Simulation summary

crystal & symmetry & system & functional & remark & E$_{form}$ [eV] \\
\hline
TaHfSc$_{2}$C$_{4}$ & P2/m & V$_{Sc}$[0] defect (site 1 of 2), pure-element reservoirs, 32-atom supercell & AM05 & doubtful: it includes the strain energy of another functional's geometry & 8.3 \\
Pb$_{4}$CaS$_{5}$ & I4/m & V$_{S}$[0] defect (next to 1 Ca and 5 Pb), pure-element reservoirs, 30-atom supercell & PBEsol & - & 2.5 \\
V4PdS8 & I-4m2 & neutral O interstitial, 26-atom cell, from the pure elements & BEEF-vdW & doubtful: it includes the strain energy of another functional's geometry & -0.8 \\
ordered MgS$_{0.5}$Te$_{0.5}$ & I-42d & V$_{Mg}$[0] defect, pure-element reservoirs, 32-atom supercell & HSE06 & - & 4.2 \\
CuYMg$_{11}$ & C2/m & Cu$_{Mg}$[0] defect (next to 1 Cu, 12 Mg and 1 Y), pure-element reservoirs, 52-atom supercell & r2SCAN & - & 0.6 \\
SnGeSi$_{2}$O$_{8}$ & P2 & V$_{Si}$[0] defect (site 2 of 2), pure-element reservoirs, 24-atom supercell & PBEsol & - & 13.8 \\
ordered In$_{0.625}$Ga$_{0.375}$Te & I4/mmm & V$_{In}$[0] defect (site 2 of 2), pure-element reservoirs, 32-atom supercell & PBEsol & - & 0.7 \\
Mn$_{3}$V$_{2}$Ta & P4/mmm & v$_{V}$[0] defect, pure-element reservoirs, 24-atom supercell & AM05 & doubtful: it includes the strain energy of another functional's geometry & 4.9 \\